DFT results

hydroxylated α-Al₂O₃(0001) surface with 15.3 bridging OH groups per nm², W atom (in Cl3HOW; bonded to O and 3 Cl, and to 3 O of the surface) of the adsorbed product of the step O-WCl4* + H2O → O-WCl3(OH)* + HCl (earlier: WCl5 binds at O-H and loses Cl as HCl), coverage 0.73 per nm² by r2SCAN+rVV10 (remark: the product may have lower forms) => d_W-O 1.91 Å, minimum bond distance r_min(W–Cl) 2.39 Å, largest bonded W–Cl distance 2.45 Å, shortest W–O_surf bond distance 1.89 Å, longest W–O bond length to the surface 2.26 Å, height relative to the topmost heavy atom of the surface before adsorption 1.6 Å